PBE run on Co2NiSi6 (P-3m1) finished: DOS near E_F (about ±0.2 eV) = 0.240 states/eV per atom
PBEsol run on MoSiC2 (10-10) surface (P63mc), 10.7 Å thin film finished: DOS near E_F (about ±0.2 eV) = 0.385 states/eV per atom
PBE run on B20 MnSi (0 0 1) surface, 4.5 Å thin film finished: DOS near E_F (about ±0.2 eV) = 0.635 states/eV per atom, spin polarisation in the vicinity of the Fermi level = -19.52 %, largest single-site spin moment (m_max) = 2.741 Bohr magnetons
PBE run on AgCuAl2 intermetallic (Cm), (0 1 0) slab, 5.9 Å thin film (remark: doubtful) finished: DOS near E_F (about ±0.2 eV) = 0.386 states/eV per atom
PBE run on CdI2-type FeI2, two-dimensional (2D) nanosheet, 3L (remark: not the ground state) finished: DOS near E_F (about ±0.2 eV) = 1.025 states/eV per atom, spin polarisation in the vicinity of the Fermi level = -99.76 %, largest single-site spin moment (m_max) = 3.436 Bohr magnetons
PBEsol run on VMo3 intermetallic (Cmmm), (0 1 0) slab, 4.4 Å thin film finished: DOS near E_F (about ±0.2 eV) = 1.118 states/eV per atom
RPBE run on LiPd2Sn intermetallic (Fm-3m) finished: DOS near E_F (about ±0.2 eV) = 0.397 states/eV per atom, average Fermi velocity = 8.800 10⁵ m/s
r2SCAN run on Li2RhGa (F-43m), (110) surface, 8.4 Å film finished: DOS near E_F (about ±0.2 eV) = 0.409 states/eV per atom
LDA run on Li2AuP (P63/mmc), (0001) surface, 7.8 Å film finished: DOS near E_F (about ±0.2 eV) = 0.090 states/eV per atom
PBE run on Pt2GeSi (Pmc21), (010) surface, 18.2 Å film finished: DOS near E_F (about ±0.2 eV) = 0.385 states/eV per atom
PW91 run on TiSi2 (titanium silicide), (001) surface slab, t ≈ 9 Å, outermost Ti atoms replaced with Hf finished: DOS near E_F (about ±0.2 eV) = 0.591 states/eV per atom
PBE run on TiIrSi2 (titanium iridium silicide) (Pmc21), (0 1 0) slab, 14.0 Å thin film finished: DOS near E_F (about ±0.2 eV) = 0.641 states/eV per atom
revPBE run on NbTiSiGe (0 1 0) surface (Cm), 5.4 Å thin film finished: DOS near E_F (about ±0.2 eV) = 0.579 states/eV per atom
PBE run on TiN (titanium nitride) (P63/mmc), (10-10) slab, 5.0 Å thin film finished: DOS near E_F (about ±0.2 eV) = 0.379 states/eV per atom
PBEsol run on Li, (0001) surface slab, t ≈ 10 Å, outermost Li atoms replaced with Ag finished: DOS near E_F (about ±0.2 eV) = 0.363 states/eV per atom
PBEsol run on Ag2CuSn (P21/m), (010) surface, 6.8 Å film (remark: doubtful: the k-mesh, or the interpolation on it, may be too coarse) finished: DOS near E_F (about ±0.2 eV) = 0.358 states/eV per atom
r2SCAN run on VTiGe2Si2 (1 1 0) surface (F222), 4.2 Å thin film finished: DOS near E_F (about ±0.2 eV) = 0.514 states/eV per atom
PBEsol run on YTlGe (yttrium thallium germanide) (Cmcm) finished: DOS near E_F (about ±0.2 eV) = 0.505 states/eV per atom
WC run on delta-Ni2Al3 (0001) surface, 19.6 Å thin film finished: DOS near E_F (about ±0.2 eV) = 0.263 states/eV per atom
LDA run on FeB-type TiSi (Pnma) finished: DOS near E_F (about ±0.2 eV) = 0.290 states/eV per atom
PBE run on Ru2Al3 (I4/mmm) finished: DOS near E_F (about ±0.2 eV) = 0.262 states/eV per atom
PBE run on Mn (Fm-3m) (remark: doubtful) finished: DOS near E_F (about ±0.2 eV) = 1.502 states/eV per atom, average Fermi velocity = 3.967 10⁵ m/s
LDA run on AgCuAl (Imm2), (100) surface, 6.0 Å film finished: DOS near E_F (about ±0.2 eV) = 0.306 states/eV per atom
PBEsol run on Fe3Pt intermetallic, (111) surface slab, t ≈ 9 Å, outermost Fe atoms replaced with Os finished: DOS near E_F (about ±0.2 eV) = 1.083 states/eV per atom, spin polarisation in the vicinity of the Fermi level = 8.33 %, largest single-site spin moment (m_max) = 2.418 Bohr magnetons
PBEsol run on rocksalt VC (0 0 1) surface (Fm-3m), 4.1 Å thin film finished: DOS near E_F (about ±0.2 eV) = 0.500 states/eV per atom
vdW-DF-C09 run on PtNi2 intermetallic (Immm), (1 0 0) slab, 4.0 Å thin film finished: DOS near E_F (about ±0.2 eV) = 1.930 states/eV per atom, spin polarisation in the vicinity of the Fermi level = -75.02 %, largest single-site spin moment (m_max) = 0.865 Bohr magnetons
PBEsol run on NdB6 (neodymium boride) (Pm-3m), (1 1 0) slab, 5.8 Å thin film (remark: doubtful) finished: DOS near E_F (about ±0.2 eV) = 0.823 states/eV per atom
LDA run on BaSi (barium silicide), (100) surface slab, ca. 8 Å thick finished: DOS near E_F (about ±0.2 eV) = 0.862 states/eV per atom
rev-vdW-DF2 run on PbGeCTe (P3m1), two-dimensional (2D) nanosheet, 3L finished: DOS near E_F (about ±0.2 eV) = 0.246 states/eV per atom
PBE run on WP2 (tungsten phosphide) (C2/m), (1 0 0) slab, 7.4 Å thin film finished: DOS near E_F (about ±0.2 eV) = 0.535 states/eV per atom
PBEsol run on CoAg (R-3m), (10-10) surface, 3.9 Å film finished: DOS near E_F (about ±0.2 eV) = 1.655 states/eV per atom, spin polarisation in the vicinity of the Fermi level = -81.36 %, largest single-site spin moment (m_max) = 1.909 Bohr magnetons
PBE run on CoNiSi2 (cobalt nickel silicide) (Pmm2), (1 1 0) slab, 8.6 Å thin film finished: DOS near E_F (about ±0.2 eV) = 0.560 states/eV per atom, largest single-site spin moment (m_max) = 0.002 Bohr magnetons